monoclinic Ag6Ge2O7 [P21] (uniaxial strain ∥ [001]: +1%) was studied in HISS, where its calculated smallest valence-to-conduction band gap at the same k-point equals 2.146 eV. hexagonal Rb2NaP [P63/mmc] was studied in HSE, where its volume equals 34.2 Å3/atom. Within MACE-MPA-0 (machine-learned potential), Cr2PdSe6 [P-31m] (at 2 GPa) is found to have a volume of 20.4 Å3/atom. Within r²SCAN50, rhombohedral LiAuBr2 [R-3m] is found to have a calculated bandgap energy of 6.70 eV. NaAuTe2 [C2/m] (+2% biaxial strain in the (001) plane) was studied in r²SCAN, where its calculated bandgap energy equals 0.00 eV. rhombohedral Ni2CrTaO6 [R3] was studied in GGA-PBEsol (remark: doubtful), where its CBM effective mass equals 2.97 m_e. Within rev-vdW-DF2, monoclinic C14H8O2 [P21/c] (external pressure of 1.5 GPa) is found to have a CBM effective mass of 2.52 m_e. Sc3Zr3VBi2 [P-62m] was studied in HSE, where its volume equals 22.7 Å3/atom. Within r²SCAN, orthorhombic Y7Ir2Te2 [Imm2] (+1.5% biaxial strain parallel to (010)) is found to have an average DOS within approximately ±0.4 eV of the Fermi level of 0.744 states/eV per atom, an elastic strain energy of 4.194 meV per atom and a mean in-plane stress σ_∥ (positive = tensile) of 1.625 GPa. Within LDA, hexagonal MnB2 [P6/mmm] (uniaxial strain ∥ [0001]: +2.4%) is found to have a uniaxial stress (tension positive) of 6.591 GPa. Within r²SCAN, cubic CH4 [I-43m] is found to have a CBM effective mass of 0.64 m_e. Within LDA, LiZn2AlSe4 [I-4] is found to have a volume of 21.7 Å3/atom.